DFT results

r2SCAN meta-GGA gives Ca2SiO4 in Pna21, orthorhombic an E_f of -3.31 eV atom⁻¹. In experiments on Ca2SiO4 (β, P21/c), the formation enthalpy is -2308.5 kJ/mol (298 K).